Simulation summary

With r²SCAN+rVV10, we obtain for Sb on Hf's site in 1T-HfS2 (P-3m1) (remark: this charge state isn't settled) a net atomic charge of Sb from Bader analysis, defect charge state +1 of 1.76 e and a net atomic charge of Sb from Bader analysis, defect charge state -1 of 1.38 e.
Calculations on Sb on Dy's site in Dy2O3 (Ia-3) (on the 8a site with 6 O neighbours at a mean 2.28 Å) with r²SCAN yield a net atomic charge of Sb from Bader analysis, defect charge state +2 of 3.01 e, a net atomic charge of Sb from Bader analysis, defect charge state 0 of 1.92 e and a net atomic charge of Sb from Bader analysis, defect charge state -2 of 0.71 e.
Calculations on a substitutional Sb impurity at the Zr site in PZT 50/50 (R3m) with r²SCAN yield a net atomic charge of Sb from Bader analysis, defect charge state +1 of 3.07 e.
Calculations on a substitutional Sb impurity at the Al site in YAl3N4 (Cm) (chemically ordered alloy, 2a site, 4 N neighbors, mean bond length 1.96 Å) with r²SCAN yield a net atomic charge of Sb from Bader analysis, defect charge state +2 of 2.23 e, a net atomic charge of Sb from Bader analysis, defect charge state +1 of 1.66 e, a net atomic charge of Sb from Bader analysis, defect charge state 0 of 1.36 e and a net atomic charge of Sb from Bader analysis, defect charge state -2 of 0.34 e.